r²SCAN on HSE06 geometries run on GaN, arsenic atom occupying a nitrogen lattice site neighboring a manganese atom occupying a gallium lattice site, charge -1, spin 5/2, about C3v symmetry, nucleus: Ga with 3 N at 1.94 to 1.95 Å and 1 As at 2.25 Å, 3.84 Å from the atom with the most spin, mean of 3 alike (remark: the isotropic part lacks core polarization; in a test radical the isotropic part was over 25% off the all-electron value) finished: A_iso(⁶⁹Ga) = 12.4 MHz, dipolar hyperfine coupling T(⁶⁹Ga) (A∥ = A_iso + 2T) = 0.82 MHz
DFT-HSE06 run on GaAs, gallium on the arsenic site neighboring a silicon atom occupying an arsenic lattice site, charge 0, spin 1/2, about C1 symmetry, nucleus: Ga with 3 As at 2.43 to 2.47 Å and 1 Ga at 2.52 Å, 2.52 Å from the atom with the most spin (remark: sensitive to the k-mesh; the isotropic part lacks core polarization) finished: A_iso(⁶⁹Ga) = 183 MHz, dipolar hyperfine coupling T(⁶⁹Ga) (A∥ = A_iso + 2T) = 51.9 MHz
DD-PBE0 on HSE06 geometries run on beta-Ga2O3 (space group C2/m), C on O's site next to Si on Ga's site, charge 0, spin 1/2, on the Ga site with 4 O at a mean 1.84 Å and the O site with 3 Ga at a mean 1.87 Å, about C1 symmetry, nucleus: Ga with 3 O at 1.86 to 1.91 Å and 1 C at 1.89 Å, 1.89 Å from the atom with the most spin (remark: the isotropic part lacks core polarization) finished: A_iso(⁶⁹Ga) = -179 MHz, dipolar hyperfine coupling T(⁶⁹Ga) (A∥ = A_iso + 2T) = 5.60 MHz